Computed values

We ran r2SCAN on TaIrCuGa in F-43m and found that its distance to the next valence band is 0.00 eV. We ran r²SCAN+rVV10 on KTl2YBr6 in R3 and found that its distance to the next valence band is 0.08 eV.